DFT results

r²SCAN+rVV10 gives an As• defect bonded to one each of Al, Ga and In near the Al₂O₃/In₀.₅Ga₀.₅As(001) (As-terminated) interface (1.0 Å into the In0.5Ga0.5As from interface 2, the lower As-terminated (001) face of In0.5Ga0.5As against Al2O3, total charge 0, reaction: As-H + HCl → As-Cl + H2) (remark: one path at one site in one model; an end point may not be fully relaxed; more than one step, with one saddle converged; not checked against measurements) an energy of the transition state relative to the neutral passivated site alone and HCl in the gas of 1.14 eV.